VW (Imma), (001) surface, 13.0 Å film; DFT (r2SCAN); average DOS within approximately ±0.2 eV of the Fermi level: 0.925 states/eV per atom
Al$_{4}$GaInCdLa (P4mm, No. 99); BEEF-vdW; formation energy per atom: -0.08 eV per atom
MgYbGe(100) surface (Pnma, No. 62), 3.6 Å film; DFT (r2SCAN); electron affinity: 2.31 eV
Co$_{2}$Mo (P6$_{3}$/mmc, No. 194); MACE-MPA-0 (machine-learned potential); elastic stiffness c44: 85.28 GPa; Poisson's ratio from the Hill-averaged bulk and shear moduli: 0.304; isotropic aggregate V$_{P}$: 5.874 km s⁻¹; aggregate shear-wave velocity V$_{S}$: 3.116 km s⁻¹; θ$_{D}$ from elastic constants: 451.4 K
Si$_{4}$Ge$_{3}$Sn (C2, No. 5), point defect Sb$_{\mathrm{Sn}}$, 1 in 6; hybrid DFT (HSE06); calculated largest eigenvalue gap in the neighborhood of the Fermi level: 0.473 eV; calculated energy of the lowest unoccupied state relative to the highest occupied state: 0.000 eV
SiAsS (P$\bar{1}$, No. 2); HSE06+D3; lattice constant a: 4.406 Å; b-axis length: 5.833 Å; c-axis length: 6.267 Å; density: 3.123 g/cm^3; average nearest-neighbor distance ⟨d$_{NN}$⟩: 2.226 Å; mean interatomic distance between silicon and its 4 nearest neighbouring atoms: 2.267 Å
CsBr$_{2}$(110) surface (I4/mmm, No. 139), 3.4 Å film; DFT (PBEsol); γ$_{surf}$: 0.09 J/m²
In8N4P2SbAs (Cm); PET-OMAD-S (machine-learned potential); atomic volume: 21.2 A^3/atom
Zn$_{3}$HgBe$_{2}$S$_{6}$ (C2, No. 5); DFT (r2SCAN); formation energy per atom: -0.91 eV per atom
ZnNiCoTi (F$\bar{4}$3m, No. 216), point defect Pt$_{\mathrm{Co}}$, 1 in 8; DFT (LDA); average DOS within approximately ±0.4 eV of the Fermi level: 0.769 states/eV per atom
Mo$_{4}$WS$_{4}$Se$_{6}$ (Cm, No. 8), ultrathin sheet, 2 layers; DFT (LDA); hole conductivity effective mass (directional harmonic mean): 1.165 m0
Sc$_{5}$Sb$_{2}$P$_{2}$Se (C2/m, No. 12); DFT (r2SCAN); atomic volume: 21.8 A^3/atom
Zr5Ni2 (C2/c), (100) surface, 7.6 Å film; DFT (LDA) (remark: doubtful: it includes the strain energy of another functional's geometry); γ$_{surf}$: 2.04 J/m²
V$_{2}$CS$_{2}$ (P$\bar{3}$m1, No. 164), neutral point defect Vac$_{\mathrm{C}}$, 35-atom cell; rVV10; average DOS within approximately ±0.4 eV of the Fermi level: 0.518 states/eV per atom
Y$_{2}$Cu$_{2}$GeSn(11$\bar{2}$0) surface (P3m1, No. 156), 4.4 Å film; r²SCAN+SOC (remark: doubtful: it includes the strain energy of another functional's geometry); γ$_{surf}$: 1.33 J/m²
pseudo-hollandite Cr$_{5}$TlS$_{8}$, neutral point defect V$_{\mathrm{S}}$ (site 1 of 4), 28-atom cell; DFT (r2SCAN) (remark: not the ground state); mean outward NN displacement Δr around the defect: 0.065 Å; largest displacement magnitude among host-lattice atoms: 0.445 Å